Crystal  Case  Functional  Remark  Result
NH adsorbed on W(110)  1.14 nm² cell  optB88-vdW//rev-vdW-DF2  -  mean formation energy per adsorbate (0.9 per nm², against NH3(g) and H2(g)) -1.60 eV; mean formation energy per adsorbate (3.5 per nm², against NH3(g) and H2(g)) -1.62 eV; mean formation energy per adsorbate (5.3 per nm², against NH3(g) and H2(g)) -1.61 eV; mean formation energy per adsorbate (7.0 per nm², against NH3(g) and H2(g)) -1.54 eV; mean formation energy per adsorbate (8.8 per nm², against NH3(g) and H2(g)) -1.50 eV; mean formation energy per adsorbate (10.5 per nm², against NH3(g) and H2(g)) -1.44 eV
SiF adlayer on the Ni/Si-terminated NiSi(111) surface  1.16 nm² cell  rev-vdW-DF2  not checked against measurements; the surface itself rearranges; at best metastable in rev-vdW-DF2  mean formation energy per adsorbate (11.2 per nm², against HF(g), SiH4(g) and H2(g)) -1.36 eV
CH₃C adsorbed on Pt(111)  1.29 nm² cell  r2SCAN+rVV10//rev-vdW-DF2  a forced packing, past saturation  mean formation energy per adsorbate (14.8 per nm², against CH4(g) and H2(g)) 3.76 eV
Br/Mo₅Si₃(110) adlayer system with atomic Br on the Si termination  1.01 nm² cell  RPBE//rev-vdW-DF2  not checked against measurements  mean formation energy per adsorbate (1.0 per nm², against Br2(g)) -1.78 eV; mean formation energy per adsorbate (2.0 per nm², against Br2(g)) -1.75 eV; mean formation energy per adsorbate (3.0 per nm², against Br2(g)) -1.72 eV; mean formation energy per adsorbate (5.0 per nm², against Br2(g)) -1.54 eV; mean formation energy per adsorbate (6.0 per nm², against Br2(g)) -1.48 eV; mean formation energy per adsorbate (7.0 per nm², against Br2(g)) -1.37 eV